DFT results

Task: estimate the DFT-HSE06 result for an interfacial O-vacancy–2F complex at the Al2O3/In0.5Ga0.5As(001) interface with As termination (1.0 Å into amorphous Al2O3 from interface 1, the upper As-terminated In0.5Ga0.5As(001) face against Al2O3) (remark: one site in one model; includes a wider rearrangement of the stack; not checked against measurements).
Answer: passivation energy referenced to molecular F2 (negative = exothermic, E_F at mid-gap of In0.5Ga0.5As) -9.30 eV and passivation reaction energy (negative if exothermic) from 2 HF, releasing H2 (Fermi level at mid-gap of In0.5Ga0.5As) -3.49 eV

Task: estimate the r²SCAN+rVV10 result for a V_S–2F complex near the a-Al2O3/monolayer MoS2 interface (distance to interface 1 = 1.5 Å, in 1L-MoS2) (remark: one site in one model; includes a wider rearrangement of the stack; its depth differs with its charge; not checked against measurements).
Answer: ΔE_pass vs. F2 molecules, Fermi level at the monolayer MoS2 midgap (exothermic < 0) -6.66 eV and passivation reaction energy (negative if exothermic) from 2 HF, releasing H2 (Fermi level at mid-gap of monolayer MoS2) -1.04 eV

Task: estimate the HISS result for a near-interface Ga dangling bond (three N neighbours) with an extra F, SiO2 on GaN(1-100) (z = 0.7 Å into GaN, with z = 0 at interface 2) (remark: one site in one model; the site was built around H, so may be tight; a lower structure may be missing; not checked against measurements).
Answer: passivation energy referenced to molecular F2 (negative = exothermic, E_F at mid-gap of GaN) -3.36 eV and passivation energy E_pass (HF in, 1/2 H2 out, negative = exothermic) at midgap Fermi level of GaN -0.32 eV

Q: What does HISS give for an O vacancy with added F near the interface of amorphous Al2O3 on β-Ga2O3(-201) (6.0 Å into the β-Ga2O3 from interface 1) (remark: one site in one model; not checked against measurements)?
A: The passivation reaction energy (negative if exothermic) exchanging atoms with F2 molecules (Fermi level at mid-gap of β-Ga2O3) is -4.28 eV and the passivation reaction energy (negative if exothermic) from HF, releasing 1/2 H2 (Fermi level at mid-gap of β-Ga2O3) is -1.23 eV.

Q: What does DFT-HSE06 give for a •C≡Si3 center with F added close to the SiO2/4H-SiC{0001} interface of model 3 (0.9 Å into the 4H-SiC from its (000-1) carbon-face interface with SiO2 (interface 2)) (remark: one site in one model; the site was built around H, so may be tight; a lower structure may be missing; not checked against measurements)?
A: The energy change on passivation with the atomic chemical potential set by F2 molecules and the Fermi level at the center of the 4H-SiC bandgap (negative if energy is released) is -2.63 eV and the energy of passivation by HF with release of 1/2 H2 (exothermic if negative), Fermi level at mid-gap of 4H-SiC is 0.27 eV.

Task: estimate the DFT-HSE06 result for an As dangling bond (backed by two Ga) with added F near the interface of Al2O3 on As-terminated GaAs(001) (in the GaAs, 0.7 Å away from interface 1 with Al2O3, top (001) face, arsenic termination) (remark: one site in one model; the site was built around H, so may be tight; a lower structure may be missing; the passivant doesn't stay bonded at the defect; the defect moves or rebonds away from this site; not checked against measurements).
Answer: passivation energy referenced to molecular F2 (negative = exothermic, E_F at mid-gap of GaAs) -4.63 eV and passivation energy E_pass (HF in, 1/2 H2 out, negative = exothermic) at midgap Fermi level of GaAs -1.73 eV

Q: What does DFT-r2SCAN give for a Si dangling bond (backed by two Si and one O) with added F near the interface of SiO2 on Si0.75Ge0.25(001) strained to Si (z = 0.8 Å into Si0.75Ge0.25, with z = 0 at interface 2) (remark: one site in one model; the site was built around H, so may be tight; a lower structure may be missing; not checked against measurements)?
A: The passivation energy referenced to molecular F2 (negative = exothermic, E_F at mid-gap of Si0.75Ge0.25) is -4.98 eV and the passivation energy E_pass (HF in, 1/2 H2 out, negative = exothermic) at midgap Fermi level of Si0.75Ge0.25 is -2.16 eV.

Task: estimate the DFT-r2SCAN result for Sn_Ga + F near the interface of amorphous HfO2 on amorphous InGaZnO4 (at a depth of 6.2 Å in amorphous InGaZnO4 from interface 1) (remark: one site in one model; not checked against measurements).
Answer: ΔE_pass relative to F2 molecules, E_F at mid-gap of a-InGaZnO4 (negative = exothermic) -1.98 eV and passivation reaction energy at the midgap Fermi level of amorphous InGaZnO4, HF consumed and 1/2 H2 formed (negative if exothermic) 0.84 eV